DFT results

Cu₈Sr₁₆O₂₃(010) surface (No. 2), terminated by O (out of SrO) over Cu, Sr (out of SrO), O (out of SrO), O, Sr, O, Sr (out of SrO) and Cu by r²SCAN → empty surface states below conduction bottom 0.10 eV, tensile surface stress averaged over directions 0.0 N/m
Cd2Si2As3P (C2), (101) surface, ending in As over Cd2Si2AsP by r²SCAN → empty surface states below conduction bottom 0.49 eV, tensile surface stress averaged over directions 0.5 N/m
Sr₂BN₂Cl(100) surface (No. 62), terminated by Cl over Sr by r²SCAN → empty surface states below conduction bottom 0.19 eV, tensile surface stress averaged over directions 1.0 N/m
BeNaAs(0001) surface (No. 194), terminated by a half-occupied layer of Na over BeAs by r²SCAN → empty surface states below conduction bottom 0.71 eV, tensile surface stress averaged over directions -0.4 N/m
TiAgF₆(001) surface (No. 2), terminated by a half-occupied layer of Ag over 2 F by r²SCAN → empty surface states below conduction bottom 0.14 eV, tensile surface stress averaged over directions -0.9 N/m
Al₂InAs₃(010) surface (No. 9), terminated by InAlAs₂ over As by r²SCAN+rVV10 → empty surface states below conduction bottom 0.35 eV, tensile surface stress averaged over directions 0.5 N/m
alpha-gallium phosphate(01-12) surface (No. 152), terminated by O over O by r²SCAN → empty surface states below conduction bottom 0.35 eV, tensile surface stress averaged over directions 0.0 N/m
SrZr₄As₆O₂₄(01-12) surface (No. 148), terminated by As over O by r²SCAN → empty surface states below conduction bottom 1.20 eV, tensile surface stress averaged over directions 0.7 N/m
double perovskite MnCoNd₂O₆(10-1) surface, terminated by O over O and O by r²SCAN+U (remark: 4f levels left out) → empty surface states below conduction bottom 0.62 eV, tensile surface stress averaged over directions 1.2 N/m
SrSbF5 (Pbcm), (011) surface, ending in F over 2 F by r²SCAN → empty surface states below conduction bottom 1.00 eV, tensile surface stress averaged over directions 0.8 N/m
Pb₃(AsO₄)₂ (lead(II) arsenate) (No. 166), (10-14) surface, terminated by O over 2 O, As and Pb by r²SCAN → empty surface states below conduction bottom 0.19 eV, tensile surface stress averaged over directions 0.0 N/m
ZnSr₂AsN(001) surface (No. 11), terminated by Sr over As by r²SCAN → empty surface states below conduction bottom 0.25 eV, tensile surface stress averaged over directions 0.3 N/m
RhScTe(100) surface (No. 216), terminated by a half-occupied layer of Rh over ScTe by r²SCAN → empty surface states below conduction bottom 0.37 eV, tensile surface stress averaged over directions 0.5 N/m
CuLuO₂(10-11) surface (No. 194), terminated by a half-occupied layer of Lu over O by r²SCAN → empty surface states below conduction bottom 1.14 eV, tensile surface stress averaged over directions 0.0 N/m
FeCa₂N₂(20-1) surface (No. 12), terminated by Ca over CaN₂ by r²SCAN → empty surface states below conduction bottom 0.15 eV, tensile surface stress averaged over directions 1.3 N/m
SnLa₃O₆(0001) surface (No. 148), terminated by a half-occupied layer of Sn over 3 O by r²SCAN → empty surface states below conduction bottom 0.25 eV, tensile surface stress averaged over directions 1.2 N/m